According to PBEsol on HSE06 geometries, N on O's site next to Si on Al's site in alpha-Al2O3 (R-3c) (charge -1, spin 1/2, about C1 symmetry, nucleus: O with 1 Si at 1.76 Å and 3 Al at 1.88 to 2.07 Å, 1.76 Å from the atom with the most spin, mean of 2 alike) (remark: this charge is never the stable one) has a ¹⁷O isotropic hyperfine coupling constant of -110 MHz, an anisotropic part b of the ¹⁷O hyperfine interaction (A∥ = a_iso + 2b) of -7.06 MHz and a Voronoi atomic spin population ρ of 0.056 electrons.
According to r2SCAN+rVV10, the reaction O-H* + Sn(tBu)(NMe2)3 → O-Sn(tBu)(NMe2)2* + HNMe2 (first ligand exchange) on hydroxylated rutile SnO2(110), with 4.7 terminal OH and 4.7 bridging OH per nm² (1.29 nm² cell) (remark: not checked against measurements; sensitive to the slab's thickness) has an adsorption energy before reaction, E(adsorbed) − E(separated) of -1.08 eV, a net reaction energy including product desorption, from separated reactants to separated products of -0.88 eV, an energy of the separated products relative to the separated reactants, at the best site found of -1.27 eV, a reaction energy ΔE, separated reactants → adsorbed products (before desorption) of -1.80 eV and a desorption energy E_des (gaseous product) of 0.92 eV.
At the r2SCAN on HSE06 geometries level, Zr replacing Hf next to Sc replacing Hf in monoclinic hafnium dioxide (P21/c, monoclinic) (charge +1, spin 1, about C1 symmetry, nucleus: Hf with 7 O at 2.04 to 2.24 Å, 2.16 Å from the atom with the most spin) (remark: the isotropic part lacks core polarization) shows a ¹⁷⁷Hf Fermi contact hyperfine interaction of -8.91 MHz and a ¹⁷⁷Hf anisotropic hyperfine parameter b (A∥ = a + 2b) of -0.32 MHz.
According to r2SCAN, Ir replacing Si at a full screw dislocation in Si (silicon) (Fd-3m, cubic) (Burgers vector 1/2⟨110⟩, line along ⟨110⟩, core structure: glide set, reconstructed with a double period, one defect per 15.4 Å of line) (remark: this method missed its lab check) has a dislocation binding energy with the Fermi level at the middle of the band gap, positive if attractive, defect charge +1 in the bulk and -1 at the dislocation core of 0.82 eV, an E_b to the dislocation (q = 0, E_b > 0 attractive) of 0.67 eV and an E_b to the dislocation (q = -1, E_b > 0 attractive) of 1.25 eV.